Cu in Fm-3m, ordered alloy with P on 1 of 16 Cu sites, neutral Cu15P cell of symmetry Im-3m, in tension along [110], other stresses relaxed by PBEsol (remark: not checked against measurements; earlier instabilities weren't tested) => ideal tensile strength (first maximum of the true stress) 4.72 GPa, engineering strain at the peak of the tensile stress–strain curve 7.5 %, relative change in ideal tensile strength (ITS) compared with the undoped material -16.9 %
Mo in Im-3m, cubic, ordered substitutional alloy with As occupying 1/16 of the Mo sites, Mo15As cell in Pm-3m, no net charge, uniaxial-stress tension in [100], other stress components zero by PBEsol (remark: not checked against measurements; earlier instabilities weren't tested) => ideal tensile strength (first maximum of the true stress) 23.8 GPa, engineering strain at the peak of the tensile stress–strain curve 12.5 %, relative change in ideal tensile strength (ITS) compared with the undoped material -20.8 %